DFT results

adsorbate-free Mo (110) facet, surface Mo atom (bonded to 10 Mo, and to Cl of the adsorbate; level with the adsorbate-free surface's top heavy atom; one of 6 alike) beside reacted PCl3 (split into P (on Mo) and 3 × Cl (on Mo)), adsorbate coverage of 0.89 per nm² / PBEsol ΔSCF on r2SCAN+rVV10 geometries (remark: its lab check passed, but had no case like this; other products may be lower) / Mo 3d5/2 core-electron binding energy (CEBE) from E$_{F}$ on a scale anchored to one measured line: 227.73 eV / binding energy offset of the molybdenum 3d5/2 photoemission peak from the substrate's own peak: -0.16 eV